First-principles data

Within PBE, Ba₃Nb₂O₉Ti (P3̄m1, no. 164) is found to have a density of states within about 0.4 eV of the Fermi level of 0.243 states/eV per atom and an energy of mixing from BaTiO3 and BaNbO3 in the Pm-3m structure of -20.50 meV/atom. The (100) facet of B₂Fe (Pnma, no. 62) (11.9 Å film) was studied in PBEsol, where its work function equals 5.34 eV.